With HSE06 hybrid DFT, we obtain for a rhenium substitutional on tungsten (Re(W)) in WMo2Cr (P4mm, no. 99) (1 in 8) a substitution energy of -0.05 eV.
Calculations on a lead substitutional on gallium (Pb(Ga)) in In5GaSe3S3 (P3m1, no. 156) (1 in 4) with r2SCAN+rVV10 yield a substitution energy of 1.48 eV.
With PET-OMAD-S (machine-learned potential), we obtain for MgRu2Ge2 (I4/mmm, no. 139) (remark: without LO-TO splitting) a highest phonon wavenumber at q = 0 (without LO–TO splitting) of 293 cm⁻¹.
Calculations on SrAgAl3Ga3 (P4mm, no. 99) with PET-OMAD-S (machine-learned potential) yield a bulk elastic modulus of 61 GPa.
Calculations on Ag8SbP2 (C2/m, no. 12) with r2SCAN meta-GGA yield an enthalpy of formation of 0.12 eV per atom.
Calculations on Sc5PBi2As2 (Imm2) with PET-OMat-S (machine-learned potential) yield a V/N of 22.9 Å3/atom.
Calculations on a (001)-oriented surface of LaPd4Sn6 (I-42m, no. 121) (10.0 Å film) with DFT (PBEsol) yield an E_surf of 0.67 J/m^2.
Calculations on a bismuth substitutional on tellurium (Bi(Te)) (site 2 of 4) in CdZn6Se3Te4 (Cm, no. 8) (1 in 12) with r2SCAN meta-GGA (remark: doubtful: the moment doesn't fit the electron count, so bands are partly filled on this k-mesh) yield a theoretical highest occupied to lowest unoccupied eigenvalue gap of 0.000 eV.
With DFT (PBEsol), we obtain for a zinc substitutional on aluminum (Zn(Al)) in CoNi3Al4 (Cmmm, no. 65) (12.5% Zn) an a-axis length of 5.690 Å, a b-axis length of 11.42 Å, a c lattice constant of 2.854 Å, a mean dopant–neighbour distance over the 8 closest atoms of 2.485 Å and a volume change per atom of -0.255 %.
Calculations on a silver substitutional on rhodium (Ag(Rh)) (site 2 of 5) in MoFeRh14 (P4/mmm, no. 123) (1 in 28) with BEEF-vdW (remark: doubtful: it includes the strain energy of another functional's geometry) yield a substitution energy of 0.44 eV.
Calculations on a (10-10)-oriented surface of Zn2Al7 (P-31m, no. 162) (16.9 Å film) with DFT (PBEsol) yield an E_surf of 1.04 J/m^2.
With r2SCAN meta-GGA, we obtain for ZrPt4Hg2Au2 (Imm2, no. 44) a N(E) within ~0.4 eV of E_F of 0.503 states/eV per atom.